{"formula": "monoclinic lanthanum yttrium palladium oxide LaY3Pd4O10", "sg": "Pm, no. 6", "case": "+1.2% isotropic strain within the (001) plane", "xc": "mBJ", "theoretical band gap [eV]": 1.61}
{"formula": "tetragonal intermetallic Y5RuAl4", "sg": "P4/mmm, no. 123", "xc": "r2SCAN", "resistivity from phonons at 300 K (in the basal plane) [μΩ cm]": 25.33, "resistivity from phonons at 300 K (along c) [μΩ cm]": 36.17, "electron-phonon coupling constant λ": 0.201, "electrons' mean free path at 300 K [nm]": 10.87}